DFT results

## Fr2Li2ZnCuPo4 (C222)
BLYP results
remark: doubtful: it includes the strain energy of another functional's geometry
excess enthalpy over a mechanical mixture of I-4m2 FrLiZnPo2 and I-4m2 FrLiCuPo2: 7.964 meV/atom